{"compound": "low-density a-InGaZnO4 model with ρ = 4.75 g·cm⁻³", "system": "Zn atom (bonded to 4 O at 1.91 to 2.06 Å), sample 5, generated by quenching, no defect introduced", "method": "DFT (r2SCAN)", "remark": "such values missed their lab check; a learned potential made the glass", "quadrupole coupling C_Q of ⁶⁷Zn [MHz]": -18.9, "field-gradient asymmetry η": 0.63}
{"compound": "amorphous 2:1:1 indium-gallium-zinc oxide", "system": "Zn atom (bonded to 4 O; 2.44 Å from the defect) at interstitial H (charge -1; as a hydroxyl; nearest metals Zn at 2.4 Å, Zn at 2.5 Å, In at 2.6 Å, In at 2.8 Å and In at 3.0 Å)", "method": "DFT (r2SCAN)", "remark": "such values missed their lab check; a learned potential made the glass; metals trap two of the electrons, and in HSE06 such forms are almost never as stable as charge +1", "quadrupole coupling C_Q of ⁶⁷Zn [MHz]": 18.4, "field-gradient asymmetry η": 0.61}
{"compound": "amorphous In-Zn-O with In:Zn = 1:3", "system": "Zn atom (bonded to 3 O; to 4 O without the defect; 1.77 Å from the defect) at an O vacancy holding one H (charge -1; as H on metal; the missing O was bonded to 1 In and 3 Zn; nearest metals In at 1.4 Å, Zn at 1.8 Å, Zn at 2.1 Å, Zn at 2.7 Å and Zn at 3.3 Å)", "method": "DFT (r2SCAN)", "remark": "such values missed their lab check; a learned potential made the glass; it may ionize in a larger cell; metals trap two of the electrons, and in HSE06 such forms are almost never as stable as charge +1; the sign means little, as η is near 1", "quadrupole coupling C_Q of ⁶⁷Zn [MHz]": -15.2, "field-gradient asymmetry η": 0.97}
{"compound": "amorphous In-Zn-O with In:Zn = 1:5", "system": "Zn atom (bonded to 4 O; 2.85 Å from the defect) at interstitial H (charge -1; as a hydroxyl; nearest metals Zn at 2.3 Å, Zn at 2.3 Å, In at 2.5 Å, Zn at 2.6 Å and Zn at 2.6 Å)", "method": "LAK on r²SCAN geometries", "remark": "such values missed their lab check; a learned potential made the glass; it may ionize in a larger cell; metals trap two of the electrons, and in HSE06 such forms are almost never as stable as charge +1; includes a lasting rearrangement of the glass", "quadrupole coupling C_Q of ⁶⁷Zn [MHz]": -22.5}
{"compound": "amorphous 1:3:6 indium-gallium-zinc oxide", "system": "Zn atom (bonded to 4 O; to 5 O without the defect; 2.01 Å from the defect) at an O vacancy (charge 0; the missing O was bonded to 1 Ga and 3 Zn; nearest metals Zn at 1.5 Å, Ga at 1.5 Å, Zn at 2.0 Å, Zn at 2.3 Å and Zn at 3.4 Å)", "method": "DFT (r2SCAN)", "remark": "such values missed their lab check; a learned potential made the glass", "quadrupole coupling C_Q of ⁶⁷Zn [MHz]": 31.0, "field-gradient asymmetry η": 0.34}
{"compound": "amorphous 1:1:4 indium-gallium-zinc oxide", "system": "Zn atom (bonded to 5 O; 3.52 Å from the defect) at an O vacancy holding one H (charge +1; as H on metal; the missing O was bonded to 1 In, 1 Ga and 1 Zn; nearest metals In at 1.8 Å, Zn at 2.5 Å, Ga at 2.6 Å, In at 3.2 Å and Zn at 3.4 Å)", "method": "LAK on r²SCAN geometries", "remark": "such values missed their lab check; a learned potential made the glass; the sign means little, as η is near 1", "quadrupole coupling C_Q of ⁶⁷Zn [MHz]": 23.3}
{"compound": "amorphous 5:1:3 indium-gallium-zinc oxide", "system": "Zn atom (bonded to 4 O; to 5 O without the defect; 3.29 Å from the defect) at interstitial H (charge -1; as a hydroxyl; nearest metals Ga at 2.4 Å, Ga at 2.6 Å, Zn at 2.6 Å, In at 2.7 Å and In at 2.8 Å)", "method": "DFT (r2SCAN)", "remark": "such values missed their lab check; a learned potential made the glass; it may ionize in a larger cell; metals trap two of the electrons, and in HSE06 such forms are almost never as stable as charge +1; includes a lasting rearrangement of the glass", "quadrupole coupling C_Q of ⁶⁷Zn [MHz]": -15.0, "field-gradient asymmetry η": 0.17}